Calculated properties

When YAg2Sn2 (I4/mmm, #139) is calculated with DFT-r2SCAN, the number of electrons in occupied 5p states per Sn atom is 3.2 and the occupied Sn 5p band centre relative to E_F is -3.20 eV.
We ran DFT-r2SCAN on LaPd4As2 (P4_2/mnm, #136) and found that its number of electrons in occupied 4s states per As atom is 1.5, its occupied As 4s band centre relative to E_F is -11.64 eV, its number of electrons in occupied 4p states per As atom is 3.5 and its occupied As 4p band centre relative to E_F is -3.94 eV.
When LaNi2Pt3 (P6/mmm) is calculated with DFT-r2SCAN, the number of electrons in occupied 5d states per La atom is 2.1, the occupied La 5d band centre relative to E_F is -3.27 eV, the number of electrons in occupied 4f states per La atom is 0.2, the occupied La 4f band centre relative to E_F is -2.08 eV, the number of electrons in occupied 3d states per Ni atom is 8.8 and the occupied Ni 3d band centre relative to E_F is -1.64 eV.
When NaTaS6 (Cc, #9) is calculated with DFT-r2SCAN, the number of electrons in occupied 5d states per Ta atom is 3.7, the number of electrons in occupied 3p states per S atom is 4.3 and the centre of gravity of the occupied S 3p states with respect to the top of the valence band is -3.44 eV.
When Hf2VNi2Pd2As4 (Pm, #6) is calculated with DFT-r2SCAN, the number of electrons in occupied 4d states per Pd atom is 9.2, the occupied Pd 4d band centre relative to E_F is -3.73 eV, the number of electrons in occupied 4s states per As atom is 1.6, the occupied As 4s band centre relative to E_F is -12.10 eV, the number of electrons in occupied 4p states per As atom is 3.8 and the occupied As 4p band centre relative to E_F is -4.29 eV.
We ran DFT-r2SCAN on ThSc4Mg3 (P4/mmm) and found that its number of electrons in occupied 6d states per Th atom is 3.5, its occupied Th 6d band centre relative to E_F is -1.33 eV, its number of electrons in occupied 5f states per Th atom is 0.4, its occupied Th 5f band centre relative to E_F is -0.63 eV, its number of electrons in occupied 3d states per Sc atom is 2.0 and its occupied Sc 3d band centre relative to E_F is -0.93 eV.
When Fr2LiTlCl6 (Fm-3m, #225) is calculated with r²SCAN+rVV10, the number of electrons in occupied 6s states per Tl atom is 1.0, the centre of gravity of the occupied Tl 6s states with respect to the top of the valence band is -5.64 eV, the number of electrons in occupied 6p states per Tl atom is 1.3, the number of electrons in occupied 3p states per Cl atom is 5.6 and the centre of gravity of the occupied Cl 3p states with respect to the top of the valence band is -0.95 eV.
We ran DFT-r2SCAN on AgCuGa2Se4 (I-4) and found that its number of electrons in occupied 4d states per Ag atom is 9.8, its centre of gravity of the occupied Ag 4d states with respect to the top of the valence band is -3.59 eV, its number of electrons in occupied 3d states per Cu atom is 9.8, its centre of gravity of the occupied Cu 3d states with respect to the top of the valence band is -1.58 eV, its number of electrons in occupied 4s states per Ga atom is 1.1 and its centre of gravity of the occupied Ga 4s states with respect to the top of the valence band is -7.75 eV.
When Ba6In2NF (Fm-3m, #225) is calculated with r²SCAN+rVV10, the number of electrons in occupied 2p states per N atom is 4.8, the occupied N 2p band centre relative to E_F is -2.02 eV, the number of electrons in occupied 2p states per F atom is 5.7 and the occupied F 2p band centre relative to E_F is -7.09 eV.
We ran DFT-r2SCAN on Pd2Au5Zn5 (C2/m) and found that its number of electrons in occupied 4d states per Pd atom is 9.5, its occupied Pd 4d band centre relative to E_F is -2.97 eV, its number of electrons in occupied 5d states per Au atom is 9.8, its occupied Au 5d band centre relative to E_F is -5.00 eV, its number of electrons in occupied 3d states per Zn atom is 10 and its occupied Zn 3d band centre relative to E_F is -7.73 eV.
We ran DFT-r2SCAN on VW3Mo8 (Immm, #71) and found that its number of electrons in occupied 3d states per V atom is 3.8, its occupied V 3d band centre relative to E_F is -1.99 eV, its number of electrons in occupied 5d states per W atom is 4.8, its occupied W 5d band centre relative to E_F is -3.06 eV, its number of electrons in occupied 4d states per Mo atom is 5.2 and its occupied Mo 4d band centre relative to E_F is -2.91 eV.
We ran r²SCAN+rVV10 on Na3SbTe3 (P2_13, #198) and found that its number of electrons in occupied 5s states per Sb atom is 1.8, its centre of gravity of the occupied Sb 5s states with respect to the top of the valence band is -8.62 eV, its number of electrons in occupied 5p states per Sb atom is 2.9, its number of electrons in occupied 5s states per Te atom is 1.8, its centre of gravity of the occupied Te 5s states with respect to the top of the valence band is -9.95 eV and its number of electrons in occupied 5p states per Te atom is 4.8.